| Formula | Symmetry | Functional | Atomic volume [Å³ per atom] |
|---|---|---|---|
| Y3PtGa3Si2 | P-62m | optB88-vdW | 19.5 |
| SnZrI6 | R-3 | CAM-B3LYP | 43.5 |
| K2LiIrH6 | P-3m1 | hybrid DFT (HSE06) | 14.2 |
| BaSrPd4Sn4 | P-1 | hybrid DFT (HSE06) | 24.6 |